Simulation summary

Ru(0001) (clean surface), (diisopropylamino)silane adsorbed on a full inhibitor layer of aniline (bound by aniline → C6H6N* + ½ H2; 1.9 per nm²), less one molecule per cell,, 1.57 nm² supercell | optB88-vdW//r²SCAN+rVV10 (remark: not checked against measurements) | non-dissociative adsorption energy (negative if bound): -3.11 eV